Computed values

1. CrNi9Rh2 (P4/mmm): SevenNet-l3i5 (machine-learned potential) elastic modulus C44 108.9 GPa, isotropic Poisson ratio (VRH) 0.333, isotropic aggregate VP 5.694 km s⁻¹, vt (polycrystal) 2.847 km s⁻¹, θD from elastic constants 421.0 K
2. Ag2CoCuIn2 (P3m1): MS-PBEl density of states N(E) averaged over approximately EF ± 0.2 eV 0.282 states/eV per atom, spin polarisation of the electronic states near the Fermi level -16.02 %, maximum site-projected spin moment 1.841 μB
3. CuSnSb (F-43m): PET-OMAD-S (machine-learned potential) softest optical mode frequency at q = 0 (negative if unstable) 98.06 cm^-1
4. LaS2Tl (R-3m): MACE-MPA-0 (machine-learned potential) formation energy per atom -1.54 eV atom⁻¹
5. Na2Se2Sr (P-3m1): MACE-MPA-0+D3(BJ) (machine-learned potential) atomic volume 27.0 A^3/atom
6. Ga2Ge2Se5 (P-3m1): LDA formation energy per atom -0.36 eV atom⁻¹
7. Au3CoCu (C2/c): PBEsol+DMFT (remark: not the ground state) largest long-lived d-shell local moment in the paramagnetic state 1.769 μB, largest unscreened (instantaneous) d-shell local moment 1.915 μB
8. ordered Cs2Sr0.5Ca0.5MgBi2 (P1): r2SCAN electron effective mass m* 0.15 mₑ